Crystal & Symmetry & Theory & Remark & Result \\
\hline
Ga₃AgLa₃ & C2/m & DFT (r2SCAN) & - & elastic constant (C44) 37.4 GPa; elastic constant (C55) 17.2 GPa; elastic constant (C66) 23.0 GPa; elastic constant (C15) -0.5 GPa; elastic constant (C25) -2.5 GPa; elastic constant (C35) 4.3 GPa \\
Sm3TaO7 & C2221 & DFT (r2SCAN) & - & elastic constant (C11) 172 GPa; elastic constant (C12) 82.7 GPa; elastic constant (C13) 104 GPa; elastic constant (C22) 277 GPa; elastic constant (C23) 117 GPa; elastic constant (C33) 311 GPa \\
FeCo₃Sr₆O₁₂ & C2 & r2SCAN+U & elastically unstable & elastic constant (C46) -31.6 GPa \\
C₁₂H₁₁CuIN₃S₂ & P1̄ & r2SCAN+rVV10 & - & elastic constant (C24) -2.6 GPa; elastic constant (C25) -2.7 GPa; elastic constant (C26) 0.6 GPa; elastic constant (C34) -2.9 GPa; elastic constant (C35) -2.0 GPa; elastic constant (C36) 1.3 GPa \\
Sc₃LaS₆ & P2₁/m & DFT (r2SCAN) & - & elastic constant (C11) 127 GPa; elastic constant (C12) 42.2 GPa; elastic constant (C13) 59.9 GPa; elastic constant (C22) 146 GPa; elastic constant (C23) 60.2 GPa; elastic constant (C33) 144 GPa \\
alpha-strontium metasilicate & C2/c & DFT (r2SCAN) & - & elastic constant (C46) 1.3 GPa \\
CoBaF₄ & Cc & r2SCAN+U & - & elastic constant (C44) 17.6 GPa; elastic constant (C55) 40.4 GPa; elastic constant (C66) 27.4 GPa; elastic constant (C15) 0.5 GPa; elastic constant (C25) -0.8 GPa; elastic constant (C35) -0.1 GPa \\
InCu₂Ca₈ & C2/m & DFT (r2SCAN) & elastically unstable & elastic constant (C46) 3.0 GPa \\
IrNb₃P₆O₂₄ & R3 & DFT (r2SCAN) & - & elastic constant (C11) 127 GPa; elastic constant (C12) 23.6 GPa; elastic constant (C13) 47.9 GPa; elastic constant (C33) 76.7 GPa; elastic constant (C44) 57.1 GPa; elastic constant (C14) -12.7 GPa \\
NaMg₂(SO₃)₂(OH)·H₂O & P1̄ & r2SCAN+rVV10 & - & elastic constant (C44) 20.4 GPa; elastic constant (C55) 29.3 GPa; elastic constant (C66) 30.8 GPa; elastic constant (C14) -10.6 GPa; elastic constant (C15) 5.1 GPa; elastic constant (C16) 8.8 GPa \\
Mg₃Pr & Fm3̄m & DFT (r2SCAN) & - & elastic constant (C11) 64.1 GPa; elastic constant (C12) 28.1 GPa; elastic constant (C44) 41.6 GPa \\
Y2IrPd3Ga4 & P-4m2 & DFT (r2SCAN) & - & elastic constant (C11) 150 GPa; elastic constant (C12) 118 GPa; elastic constant (C13) 116 GPa; elastic constant (C33) 154 GPa; elastic constant (C44) 36.5 GPa; elastic constant (C66) 47.6 GPa \\
ZnCu₂NiY & Imm2 & DFT (r2SCAN) & - & elastic constant (C44) 40.2 GPa; elastic constant (C55) 39.7 GPa; elastic constant (C66) 26.3 GPa \\
orthorhombic BiSbSe₃ & - & r2SCAN+rVV10 & - & elastic constant (C11) 31.6 GPa; elastic constant (C12) 18.1 GPa; elastic constant (C13) 17.1 GPa; elastic constant (C22) 78.9 GPa; elastic constant (C23) 26.0 GPa; elastic constant (C33) 63.8 GPa \\
IrCu₃La₆Sr₂O₁₆ & C2/m & DFT (r2SCAN) & - & elastic constant (C46) 15.5 GPa \\
Al₂AgIr₂MnTi₂ & P4̄m2 & DFT (r2SCAN) & - & elastic constant (C11) 350 GPa; elastic constant (C12) 112 GPa; elastic constant (C13) 157 GPa; elastic constant (C33) 291 GPa; elastic constant (C44) 125 GPa; elastic constant (C66) 86.2 GPa \\